a free-standing (001) film of 2 cation layers cut from tetragonal (P42/nmc) HfO2, indexed on a 3.6 × 3.6 × 5.2 Å cell, bare, held to its symmetry by r2SCAN+rVV10 (remark: not checked against measurements; keeps its phase only while its symmetry is held; the k-mesh can miss a band edge) -> electron affinity (from the bulk band edge, mean of both faces) 2.47 eV
amorphous InGaZnO_x (In/Ga/Zn molar ratio 5/1/3), In atom (bonded to 6 O at 2.08 to 2.54 Å), no defects, quench #3 by r2SCAN with semicore states (remark: such values missed their lab check, which had only other elements; a learned potential made the glass) -> quadrupole coupling C_Q of ¹¹⁵In 291 MHz
Si3H8 on the Si-terminated (021) facet of TiSi2 in the C49 structure (axis convention a < c < b) by rev-vdW-DF2 (remark: this method missed its lab check; an adsorbate has partly split) -> adsorption energy (negative if bound) -1.02 eV, formation energy (against SiH4(g) and H2(g)) -0.86 eV
amorphous InGaZnO_x (In/Ga/Zn molar ratio 3/1/2), In atom (neighbours O at 2.14, 2.14, 2.18, 2.23, 2.34 and 2.35 Å; nearest metal In at 3.13 Å; 4.42 Å from the defect) at an O vacancy (charge +1; the missing O was bonded to 3 In; nearest metals In at 2.0 Å, In at 2.0 Å, In at 2.2 Å, Ga at 3.5 Å and Zn at 3.7 Å) by HSE06 on r2SCAN geometries (remark: a learned potential made the glass; this form is never the stable one in HSE06) -> net s spin on the atom (in its PAW sphere) 0.005 electrons, net p spin on the atom (in its PAW sphere) 0.003 electrons, net d spin on the atom (in its PAW sphere) 0.001 electrons
gaseous Ge(OMe)4, name: tetramethoxygermane by binary-encounter-Bethe (BEB) theory on Hartree-Fock orbitals with an ωB97M-V threshold (remark: not checked against measurements) -> electron-impact ionization rate coefficient (Maxwellian electrons, kT = 2 eV) 2.8e-16 m³/s, electron-impact ionization rate coefficient (Maxwellian electrons, kT = 3 eV) 2.6e-15 m³/s, electron-impact ionization rate coefficient (Maxwellian electrons, kT = 5 eV) 1.9e-14 m³/s, electron-impact ionization rate coefficient (Maxwellian electrons, kT = 10 eV) 1.1e-13 m³/s
the reaction SiH2I* → SiHI* + H* on Si-terminated NiSi2(111) by rev-vdW-DF2 -> Si-H distance in the transition state (breaking bond) 1.71 Å, magnitude of the transition state's imaginary frequency (rigid slab) 50 cm-1, net Bader charge on the adsorbate in the transition state -0.36 e, zero-point correction to the forward barrier -0.06 eV
amorphous WO3 with 4.1 OH per nm² (a model of tungsten's native oxide), reaction Hf(NMe2)4 → Hf(NMe2)3* + NMe2* (Hf(NMe2)4 = tetrakis(dimethylamido)hafnium), 1.46 nm² cell by optB88-vdW//r2SCAN+rVV10 (remark: r2SCAN+rVV10 missed its lab check on barriers; a lower path may exist; one patch of a glass that a learned potential made) -> activation barrier (from the adsorbed state) 0.27 eV, transition-state energy (relative to the separated reactants) -1.77 eV
amorphous Si3N4 with 4.3 NH2 and 4.3 NH per nm², reaction MoF6 → MoF5* + F* at a full inhibitor layer of acetic acid (bound by AcOH + NH2* → C2H3O2* + NH3; 4.3 per nm²), 1.16 nm² cell, gas at 10 Pa by transition-state theory on rev-vdW-DF2//r2SCAN+rVV10 (remark: not checked against measurements; from a constrained structure, not a true saddle; its edge-sharing tetrahedra may be unusually reactive; one patch of a glass that a learned potential made; the slab has a lower form; with estimated vibrations) -> Arrhenius activation energy of the reaction from the adsorbed state (400 °C) 0.52 eV, log10 of the rate constant of the reaction from the adsorbed state in s⁻¹ (400 °C) 7.1, log10 of the reverse rate constant in s⁻¹ (400 °C) 6.5, log10 of the forward rate per site in s⁻¹, ignoring the reverse reaction (400 °C) -1.8
TS of the protolysis PtCl2(CO)2(g) + CH3CH(CH3)OH(g) → Pt(CH3CH(CH3)O)Cl(CO)2(g) + HCl(g), step 2 of the 2-step singlet mechanism by ωB97X-D3(BJ) -> magnitude of the imaginary frequency 23 cm-1, total Hirshfeld charge on the first reactant's atoms 0.10 e
reactant complex (RC) of the oxidative addition RhCl(PF3)2(g) + CH3OH(g) → RhH(CH3O)Cl(PF3)2(g), multiplicity = 1 by PBE0-D3(BJ)//ωB97X-D3(BJ) (remark: not checked against measurements) -> enthalpy at 298 K relative to the separated reactants -108.3 kJ/mol
bare NiAl(110), reaction RuCp2 → Ru(C5H5)* + C5H5* (RuCp2 = bis(cyclopentadienyl)ruthenium), 0.92 nm² cell by r2SCAN+rVV10 (remark: not checked against measurements; other bonds change too) -> reaction energy (from the separated reactants to the adsorbed products, with the surface annealed) -0.86 eV
gaseous RuCp(SiH3)(CO)⁺, cation of: carbonyl(cyclopentadienyl)(silyl)ruthenium by ωB97M-V//ωB97X-D3(BJ) -> ground-state spin multiplicity 2
free-standing GaSe monolayer with an Bi adatom by HSE06 hybrid DFT (remark: such sites, shapes and spins missed their lab check) -> net spin moment (charge -1) 0.0 μB, distance from the Bi atom to its nearest neighbour, Ga (charge -1) 2.65 Å, Bader charge of the Bi atom (charge -1) 0.05 e, net spin moment (charge -2) 1 μB, distance from the Bi atom to its nearest neighbour, Se (charge -2) 2.64 Å, height of the Bi atom above the sheet's outer atomic plane (charge -2) 1.50 Å
the gas-phase dissociative electron attachment e⁻ + Al(NEt2)3 → Al(NEt2)2 + NEt2⁻ by r2SCAN-D4//ωB97X-D3(BJ) (remark: not checked against measurements) -> thermochemical threshold energy at 0 K 3.01 eV
surface reaction Zn(C2H5)2Cl_ads → Zn(C2H5)Cl_ads + C2H5_ads over Ru(0001) by harmonic transition-state theory on r2SCAN+rVV10//rev-vdW-DF2 (remark: the same calculation in rev-vdW-DF2 missed its lab check on barriers; a reactant or product has no intact minimum; further bonds break past the saddle) -> log10 of the forward rate constant in s⁻¹ (200 °C) 11.7, log10 of the forward rate constant in s⁻¹ (300 °C) 11.9, log10 of the forward rate constant in s⁻¹ (400 °C) 12.1
atomic iodine adsorbed on the Si-terminated (112) surface of tetragonal MoSi2 with 7.3 preadsorbed silicon atoms per nm², lateral cell area: 1.24 nm² by RPBE//rev-vdW-DF2 (remark: the same calculation in rev-vdW-DF2 missed its lab check on clean surfaces; the surface itself rearranges; the layer rearranges into a lower form than its reference; the search may have missed a lower arrangement of the layer) -> adsorption energy (negative if bound) -2.10 eV, change in adsorption energy from the clean surface (positive if weaker) 0.22 eV